Computed values

gold (Au) (Fm-3m, No. 225), Cl–vacancy complex, Cl next to 12 Au / r²SCAN / nearest Cl–Au separation: 2.98 angstrom / distance from Cl to the nearest ideal Au lattice site (vacant): 0.00 angstrom